First-principles data

We ran HSE06 on O vacancy with added H near the amorphous SiO₂/amorphous InGaZnO₄ interface (3.3 Å into the amorphous InGaZnO4 from interface 1) (remark: one site in one model; includes a wider rearrangement of the stack; a lower structure may be missing; the passivant doesn't stay bonded at the defect; its depth differs with its charge; not checked against measurements) and found that its energy required to remove the H atom to a free atom, with the Fermi level at the VBM of amorphous InGaZnO₄ is 5.12 eV, its binding energy of H relative to a free H atom (positive if bound), Fermi level at midgap of amorphous InGaZnO₄ is 3.81 eV and its binding energy Eb referenced to an isolated H atom, positive for a bound state, for the Fermi level at the conduction band minimum of amorphous InGaZnO₄ is 2.50 eV.

We ran HISS on N on O's site with added H near the interface of amorphous HfO2 on amorphous InGaZn4O7 (6.7 Å into the amorphous InGaZn4O7 from interface 1) (remark: one site in one model; includes a wider rearrangement of the stack; the passivant doesn't stay bonded at the defect; its depth differs with its charge; not checked against measurements) and found that its binding energy with respect to atomic H (positive = exothermic binding), q = +3 → +3 is 4.22 eV, its binding energy with respect to atomic H (positive = exothermic binding), q = +2 → +2 is 3.88 eV, its energy required to remove the H atom to a free atom, with the Fermi level at the VBM of amorphous InGaZn₄O₇ is 5.91 eV and its binding energy of H relative to a free H atom (positive if bound), Fermi level at midgap of amorphous InGaZn₄O₇ is 4.22 eV.

When the hydrogen–oxygen-vacancy complex in the vicinity of the Si(001)–Si₄O₅N₂ interface (0.3 Å into the amorphous Si4O5N2 from interface 1) is calculated with HSE06 (remark: one site in one model; its depth differs with its charge; not checked against measurements), the H binding energy with respect to the isolated atom, Fermi energy at the conduction-band edge of Si (positive if binding is favourable) is 1.98 eV.

When Ti on Ga's site with added H near the interface of amorphous Al2O3 on amorphous InGaZnO4 (2.2 Å into the amorphous InGaZnO4 from interface 1) is calculated with HISS (remark: one site in one model; not checked against measurements), the energy required to remove the H atom to a free atom, with the Fermi level at the VBM of amorphous InGaZnO₄ is 6.12 eV, the binding energy of H relative to a free H atom (positive if bound), Fermi level at midgap of amorphous InGaZnO₄ is 4.34 eV and the binding energy Eb referenced to an isolated H atom, positive for a bound state, for the Fermi level at the conduction band minimum of amorphous InGaZnO₄ is 2.57 eV.

When a Si dangling bond (backed by three Si, a centre of the Pb family) with added H near the interface of Si(110)/SiO₂ interface (0.9 Å into the Si from interface 2) is calculated with HISS (remark: one site in one model; a lower structure may be missing; the same calculation in HSE06 missed its lab check), the binding energy with respect to atomic H (positive = exothermic binding), q = 0 → 0 is 3.37 eV, the binding energy relative to an isolated H atom with the Fermi level at the Si valence band maximum (positive = bound) is 3.13 eV, the binding energy relative to an isolated H atom with the Fermi level at Si midgap (positive = bound) is 3.37 eV and the H binding energy with respect to the isolated atom, Fermi energy at the conduction-band edge of Si (positive if binding is favourable) is 3.37 eV.

We ran r2SCAN on an As dangling bond (backed by one As, one Ga and one In) with added H near the interface of Al2O3 on As-terminated In0.5Ga0.5As(001) (1.3 Å into the In0.5Ga0.5As from interface 2, the lower As-terminated (001) face of In0.5Ga0.5As against Al2O3) (remark: one site in one model; a lower structure may be missing; not checked against measurements) and found that its binding energy of H in the p-type limit (EF at the In₀.₅Ga₀.₅As VBM, free-atom reference, positive if bound) is 2.62 eV, its hydrogen binding energy referenced to the isolated atom (Fermi energy at the center of the In₀.₅Ga₀.₅As bandgap, positive if favorable) is 2.52 eV and its energy gain on capture of a neutral H atom from vacuum (Fermi level at the In₀.₅Ga₀.₅As conduction-band minimum, positive if exothermic) is 2.43 eV.

When an O vacancy with added H near the interface of orthorhombic Hf0.5Zr0.5O2(100) on amorphous SiO2 (0.7 Å into the orthorhombic Hf0.5Zr0.5O2 from interface 1) is calculated with HISS (remark: one site in one model; the passivant doesn't stay bonded at the defect; its depth differs with its charge; not checked against measurements), the binding energy with respect to atomic H (positive = exothermic binding), q = +2 → +2 is 1.16 eV.

We ran r2SCAN on O vacancy with added H near the amorphous Al₂O₃/amorphous In₃GaZn₂O₈ interface (2.6 Å into the amorphous In3GaZn2O8 from interface 1) (remark: one site in one model; the defect moves or rebonds away from this site; a lower structure may be missing; the passivant doesn't stay bonded at the defect; not checked against measurements) and found that its binding energy with respect to atomic H (positive = exothermic binding), q = +2 → +2 is 2.57 eV.

We ran r2SCAN on a Si dangling bond (backed by two Si and one Ge) with added H near the interface of HfO2/SiO2 on Si0.5Ge0.5(001) strained to Si (0.6 Å into the Si0.5Ge0.5 from interface 1, the upper (001) face of Si0.5Ge0.5 against SiO2) (remark: one site in one model; a lower structure may be missing; the same calculation in HSE06 missed its lab check) and found that its binding energy with respect to atomic H (positive = exothermic binding), q = 0 → 0 is 3.46 eV, its binding energy of H in the p-type limit (EF at the Si₀.₅Ge₀.₅ VBM, free-atom reference, positive if bound) is 3.46 eV, its hydrogen binding energy referenced to the isolated atom (Fermi energy at the center of the Si₀.₅Ge₀.₅ bandgap, positive if favorable) is 3.35 eV and its energy gain on capture of a neutral H atom from vacuum (Fermi level at the Si₀.₅Ge₀.₅ conduction-band minimum, positive if exothermic) is 3.14 eV.

When an O vacancy with added H near the interface of amorphous HfO2 on amorphous InGa3Zn2O8 (1.0 Å into the amorphous HfO2 from interface 1) is calculated with HISS (remark: one site in one model; includes a wider rearrangement of the stack; a lower structure may be missing; the passivant doesn't stay bonded at the defect; not checked against measurements), the energy required to remove the H atom to a free atom, with the Fermi level at the VBM of amorphous InGa₃Zn₂O₈ is 5.96 eV, the binding energy of H relative to a free H atom (positive if bound), Fermi level at midgap of amorphous InGa₃Zn₂O₈ is 4.05 eV and the binding energy Eb referenced to an isolated H atom, positive for a bound state, for the Fermi level at the conduction band minimum of amorphous InGa₃Zn₂O₈ is 2.15 eV.

When an O vacancy with added H near the interface of amorphous Al2O3 on amorphous InGaZn4O7 (0.1 Å into the amorphous Al2O3 from interface 1) is calculated with HSE06 (remark: one site in one model; a nearby site is lower; a lower state of another sort isn't counted; a lower structure may be missing; the passivant doesn't stay bonded at the defect; includes a wider rearrangement of the stack; not checked against measurements), the energy required to remove the H atom to a free atom, with the Fermi level at the VBM of amorphous InGaZn₄O₇ is 4.41 eV and the binding energy of H relative to a free H atom (positive if bound), Fermi level at midgap of amorphous InGaZn₄O₇ is 3.18 eV.

We ran HSE06+D3(BJ) on an O vacancy with added H near the interface of amorphous HfO2 on monolayer WSe2 (2.0 Å into the amorphous HfO2 from interface 1) (remark: one site in one model; the defect moves or rebonds away from this site; includes a wider rearrangement of the stack; a lower structure may be missing; not checked against measurements) and found that its binding energy (positive if bound) relative to a free H atom (Fermi level at the CBM of monolayer WSe2) is 3.47 eV.

When an O dangling bond (backed by one Ge) with added H near the interface of GeO2 on Ge(001) (model 2) (4.3 Å into the amorphous GeO2 from interface 2) is calculated with HSE06 (remark: one site in one model; a lower structure may be missing; includes a wider rearrangement of the stack; not checked against measurements), the binding energy with respect to atomic H (positive = exothermic binding), q = 0 → 0 is 5.40 eV, the binding energy relative to an isolated H atom with the Fermi level at the Ge valence band maximum (positive = bound) is 4.37 eV, the binding energy relative to an isolated H atom with the Fermi level at Ge midgap (positive = bound) is 4.04 eV and the H binding energy with respect to the isolated atom, Fermi energy at the conduction-band edge of Ge (positive if binding is favourable) is 3.71 eV.

We ran HISS on a Ge dangling bond (backed by three Si) with added H near the interface of SiO2 on relaxed Si0.75Ge0.25(001) (0.6 Å into the Si0.75Ge0.25 from interface 2) (remark: one site in one model; a lower structure may be missing; the same calculation in HSE06 missed its lab check) and found that its binding energy with respect to atomic H (positive = exothermic binding), q = 0 → 0 is 3.36 eV, its binding energy of H in the p-type limit (EF at the Si₀.₇₅Ge₀.₂₅ VBM, free-atom reference, positive if bound) is 3.36 eV, its hydrogen binding energy referenced to the isolated atom (Fermi energy at the center of the Si₀.₇₅Ge₀.₂₅ bandgap, positive if favorable) is 3.36 eV and its energy gain on capture of a neutral H atom from vacuum (Fermi level at the Si₀.₇₅Ge₀.₂₅ conduction-band minimum, positive if exothermic) is 2.73 eV.

We ran HSE06 on an O vacancy with added H near the interface of SiO2 on the polar faces of 4H-SiC (0.9 Å into the amorphous SiO2 from interface 1, the Si face, (0001), of 4H-SiC against SiO2) (remark: one site in one model; not checked against measurements) and found that its binding energy with respect to atomic H (positive = exothermic binding), q = +1 → +1 is 4.02 eV, its binding energy of H relative to the gas-phase atom (Fermi energy at the valence-band maximum of 4H-SiC, positive if favourable) is 3.07 eV and its BE w.r.t. free H atom (positive = bound, midgap EF in 4H-SiC) is 2.20 eV.

We ran HSE06 on an O vacancy with added H near the interface of amorphous HfO2 on amorphous SiO2 (1.2 Å into the amorphous HfO2 from interface 1) (remark: one site in one model; a nearby site is lower; a lower state of another sort isn't counted; a lower structure may be missing; the passivant doesn't stay bonded at the defect; includes a wider rearrangement of the stack; not checked against measurements) and found that its energy required to remove the H atom to a free atom, with the Fermi level at the VBM of amorphous HfO₂ is 5.80 eV and its binding energy of H relative to a free H atom (positive if bound), Fermi level at midgap of amorphous HfO₂ is 3.02 eV.